Calculated properties

crystal  space group  case  method  result
Ga₂Se₃  No. 167  -  r2SCAN  DOS within ~0.2 eV of E_F 0.074 states/eV per atom
Zr₂PdN  No. 166  using the Ti₂PdN cell parameters  HSE06  DOS within ~0.2 eV of E_F 0.395 states/eV per atom; mean Fermi velocity ⟨v_F⟩ 4.560 10⁵ m/s
NbMoCo₆  No. 123  -  MACE-MPA-0 (machine-learned potential)  single-crystal elastic constant C44 130.5 GPa; VRH Poisson's ratio 0.290; polycrystalline longitudinal sound velocity 6.028 km s⁻¹; polycrystalline shear wave velocity 3.279 km s⁻¹; Debye temperature from elastic constants 475.0 K
c-Zr₃N₄  No. 220  under biaxial strain of +1% in the (001) plane  Hartree-Fock  E_strained − E_unstrained 1.030 meV/atom; direction-averaged in-plane stress σ_ip (positive for tension) 1.695 GPa
Co3GeAl2  P4/mmm  -  HSE06  lowest optical phonon frequency at Γ (imaginary shown as negative) 109.9 cm-1
Na2CdSnCl6  R3  -  r²SCAN+SOC  cell volume per atom 26.2 Å3/atom
Ag2InGaO4  Pnnm  -  PBEsol  bulk modulus B 138 GPa
AgHSe  No. 39  under biaxial strain of +1% in the (100) plane  SCAN+rVV10  E_strained − E_unstrained 0.217 meV/atom; direction-averaged in-plane stress σ_ip (positive for tension) 0.232 GPa